Calculations on the Fe–S complex (FeGa–SN) in wurtzite GaN [P63mc] (charge +1, spin 5/2, about C3v symmetry, nucleus: N with 4 Ga at 1.96 to 1.98 Å, 2.79 Å from the atom with the most spin) with DD-PBE0 on HSE06 geometries yield a ¹⁴N Fermi contact hyperfine constant of 1.49 MHz, a ¹⁴N dipolar HFCC A_dip (A∥ = A_iso + 2A_dip) of 0.42 MHz, a ¹⁴N nuclear quadrupole coupling constant of 0.16 MHz and a Voronoi spin population of the atom of 0.027 electrons.
With PBEsol on HSE06 geometries, we obtain for the Ge–Ti complex (GeAl–TiAl) in 2H-AlN (charge +1, spin 1/2, about Cs symmetry, nucleus: N with 3 Al at 1.87 to 1.90 Å and 1 Ti at 1.95 Å, 1.95 Å from the atom with the most spin, mean of 2 alike) a ¹⁴N Fermi contact hyperfine constant of -2.60 MHz, a ¹⁴N dipolar HFCC A_dip (A∥ = A_iso + 2A_dip) of 0.41 MHz, a ¹⁴N nuclear quadrupole coupling constant of -0.79 MHz and a Voronoi spin population of the atom of 0.003 electrons.
With r²SCAN on HSE06 geometries, we obtain for the Be–vacancy complex (BeB–VB) in hexagonal BN (at the measured lattice, charge -1, spin 1/2, about C1 symmetry, nucleus: N with 1 B at 1.44 Å, 1 N at 1.59 Å and 1 Be at 1.75 Å, 2.66 Å from the atom with the most spin) (remark: in a test radical the isotropic part was over 25% off the all-electron value) a ¹⁴N Fermi contact hyperfine constant of 17.5 MHz and a ¹⁴N dipolar HFCC A_dip (A∥ = A_iso + 2A_dip) of 2.36 MHz.
With r²SCAN on HSE06 geometries, we obtain for Pb on Si's site in β-Si3N4 [P63/m] (charge -1, spin 1/2, about Cs symmetry, nucleus: N with 2 Si at 1.66 Å and 1 Pb at 2.12 Å, 2.12 Å from the atom with the most spin) (remark: this charge is never the stable one; in a test radical the isotropic part was over 25% off the all-electron value) a ¹⁴N Fermi contact hyperfine constant of 55.3 MHz and a ¹⁴N dipolar HFCC A_dip (A∥ = A_iso + 2A_dip) of 5.70 MHz.